First-principles data

Task: estimate the r2SCAN+rVV10 result for a t-HfO<sub>2</sub> (110) slab in vacuum (P42/nmc, 6 cation layers) (indexing cell 3.6 × 3.6 × 5.2 Å, surface cell 1×2, adsorbates: none, symmetry: constrained) (remark: not checked against measurements; keeps its phase only while its symmetry is held).
Answer: energy above the lowest structure found for this film 169 meV per cation